Computed values

Task: estimate the DD-RSH-CAM result for Au at the Al position (Au_Al) in ordered In₀.₁₂₅Al₀.₈₇₅N [Cm, #8] (an ordered alloy, on the 4b site with 4 N neighbours at a mean 1.90 Å) (remark: a charge may not be stable).
Answer: most positive stable charge state 2 e

Task: estimate the hybrid DFT (HSE06) result for Sn on Ga's site in GaAl7N8 [Cm] (an ordered alloy) (remark: this method missed its lab check).
Answer: most positive stable charge state 1 e and lowest stable net charge -1 e

Task: estimate the DD-RSH-CAM result for Fe at the Al position (Fe_Al) in AlN (remark: this method missed its lab check).
Answer: most positive stable charge state 1 e and lowest stable net charge -1 e

Task: estimate the hybrid DFT (HSE06) result for Al substituting for Sn in free-standing monolayer 1T-SnSe₂.
Answer: maximum stable charge state 1 e and lower end of the range of stable charges -1 e

Task: estimate the hybrid DFT (HSE06) result for Y at the Ba position (Y_Ba) in tetragonal BaTiO₃ [P4mm, #99] (remark: the perfect host is probably unstable at 0 K; a further charge may be stable; this method missed its lab check).
Answer: most positive stable charge state 1 e and lowest stable net charge 0.00 e

Q: What does DD-RSH-CAM give for Hf at the Ga position (Hf_Ga) in GaSb (remark: this method missed its lab check)?
A: The most positive stable charge state is 1 e and the lowest stable net charge is -1 e.

Task: estimate the r2SCAN with HSE06 band edges result for Zn in an interstitial position (Znᵢ) in rutile (TiO₂) (remark: a lower state may be missing; a further charge may be stable).
Answer: most positive stable charge state 2 e and lowest stable net charge 0.00 e

Task: estimate the hybrid DFT (HSE06) result for Co in an interstitial position (Coᵢ) in GeAsSe [Pnna, #52] (remark: a lower state may be missing; this method missed its lab check).
Answer: most positive stable charge state 2 e and lowest stable net charge -1 e

Q: What does hybrid DFT (HSE06) give for K in an interstitial position (Kᵢ) in bixbyite In₂O₃ [Ia-3, #206] (remark: a lower state may be missing; this method missed its lab check)?
A: The most positive stable charge state is 1 e and the lowest stable net charge is 0.00 e.

Task: estimate the DD-RSH-CAM result for Sn at the Se position (Sn_Se) in cristobalite-like GeSe₂ [I-42d, #122].
Answer: most positive stable charge state 2 e and lowest stable net charge -2 e

Task: estimate the hybrid DFT (HSE06) result for 1T-ZrS₂ (monolayer, free-standing), defect: Cl adatom.
Answer: maximum stable charge state 1 e and lower end of the range of stable charges -1 e

Task: estimate the DD-RSH-CAM result for interstitial Li in rutile MgF2 [P42/mnm] (remark: a lower state may be missing; a further charge may be stable; this method missed its lab check).
Answer: most positive stable charge state 1 e and lowest stable net charge 0.00 e

Q: What does r2SCAN with HSE06 band edges give for Zn at the Te position (Zn_Te) in alpha-TeO₂ (remark: a further charge may be stable)?
A: The most positive stable charge state is 0.00 e and the lowest stable net charge is -2 e.

Task: estimate the DD-RSH-CAM result for Mg on Ti's site in cubic SrTiO3 [Pm-3m] (remark: a further charge may be stable).
Answer: most positive stable charge state 0.00 e and lowest stable net charge -2 e

Task: estimate the hybrid DFT (HSE06) result for P at the Al position (P_Al) in CuAu-ordered Ga₀.₅Al₀.₅As [P-4m2, #115] (an ordered alloy).
Answer: most positive stable charge state 2 e and lowest stable net charge 0.00 e

Task: estimate the hybrid DFT (HSE06) result for Ag at the Si position (Ag_Si) in alpha-Si₃N₄ [P31c, #159] (on the 6c site with 4 N neighbours at a mean 1.74 Å).
Answer: most positive stable charge state 1 e and lowest stable net charge -3 e

Q: What does hybrid DFT (HSE06) give for Ir on In's site in zinc-blende InAs [F-43m] (remark: a charge may not be stable; this method missed its lab check)?
A: The most positive stable charge state is 2 e.

Task: estimate the r2SCAN with HSE06 band edges result for Ni in an interstitial position (Niᵢ) in ferroelectric orthorhombic HfO₂ (remark: a lower state may be missing; the carriers may be the host's own; a charge may not be stable; a further charge may be stable).
Answer: most positive stable charge state 4 e

Q: What does r2SCAN with HSE06 band edges give for Sb on Si's site in Si2CN4 [Aea2] (remark: a further charge may be stable; this method missed its lab check)?
A: The most positive stable charge state is 1 e and the lowest stable net charge is -1 e.

Task: estimate the hybrid DFT (HSE06) result for Sc at the W position (Sc_W) in 2H-WSe₂ (remark: not checked against measurements).
Answer: most positive stable charge state 0.00 e

Q: What does r2SCAN+rVV10 with HSE06 band edges give for Cu in an interstitial position (Cuᵢ) in tetragonal SnO (remark: a lower state may be missing; this method missed its lab check)?
A: The most positive stable charge state is 1 e and the lowest stable net charge is 0.00 e.

Q: What does r2SCAN with HSE06 band edges give for W in an interstitial position (Wᵢ) in AlAs (remark: a lower state may be missing; a charge may not be stable)?
A: The most positive stable charge state is 3 e.

Task: estimate the DD-RSH-CAM result for Si at the Ga position (Si_Ga) in GaAs (remark: this method missed its lab check).
Answer: most positive stable charge state 1 e and lowest stable net charge 0.00 e

Q: What does r2SCAN+rVV10 with HSE06 band edges give for Ag at the Ge position (Ag_Ge) in alpha-GeTe (remark: this method missed its lab check)?
A: The most positive stable charge state is 0.00 e and the lowest stable net charge is -1 e.

Q: What does DD-RSH-CAM give for N on O's site in Pb2ZrTiO6 [R3m] (on the 9b site with 1 Zr + 1 Ti + 1 Pb neighbours at a mean 2.19 Å) (remark: a further charge may be stable; this method missed its lab check)?
A: The most positive stable charge state is 5 e and the lowest stable net charge is -1 e.

Q: What does DD-RSH-CAM give for H on N's site in Al7BN8 [Cm] (an ordered alloy, on the 2a site with 1 B + 3 Al neighbours at a mean 1.83 Å)?
A: The most positive stable charge state is 2 e.

Task: estimate the DD-RSH-CAM result for N at the Se position (N_Se) in ZnSe (remark: this method missed its lab check).
Answer: most positive stable charge state 0.00 e and lowest stable net charge -1 e

Q: What does r2SCAN with HSE06 band edges give for Cu in an interstitial position (Cuᵢ) in ZnO (remark: a lower state may be missing)?
A: The most positive stable charge state is 2 e and the lowest stable net charge is 0.00 e.

Q: What does r2SCAN with HSE06 band edges give for interstitial K in MgO [Fm-3m] (remark: a lower state may be missing)?
A: The most positive stable charge state is 1 e and the lowest stable net charge is 0.00 e.

Q: What does hybrid DFT (HSE06) give for Se at the P position (Se_P) in ordered InAs₀.₂₅P₀.₇₅ [P-43m, #215] (an ordered alloy) (remark: this method missed its lab check)?
A: The most positive stable charge state is 1 e and the lowest stable net charge is 0.00 e.

Task: estimate the dielectric-dependent range-separated hybrid r2SCAN result for N on S's site beside N on S's site in the same plane in free-standing monolayer 2H-WS2 (remark: a charge is only barely stable).
Answer: maximum stable charge state 1 e and lower end of the range of stable charges -2 e

Q: What does hybrid DFT (HSE06) give for Y at the Al position (Y_Al) in alpha-AlF₃ [R-3c, #167]?
A: The most positive stable charge state is 1 e and the lowest stable net charge is 0.00 e.